Simulation summary

Calculations on a surface Ru atom (bonded to 9 Ru, and to F of the adsorbate; level with the adsorbate-free surface's top heavy atom; one of 6 alike) beside reacted F2 (split into 2 × F (on Ru)) on bare Ru(0001) (coverage 0.99 per nm²) with RPBE ΔSCF on r2SCAN+rVV10 geometries (remark: its lab check passed, but had no case like this; other products may be lower) yield a Ru 3d5/2 binding energy (referenced to the Fermi level, calibrated to one measured line) of 279.75 eV and a binding energy offset of the ruthenium 3d5/2 photoemission peak from the substrate's own peak of -0.25 eV.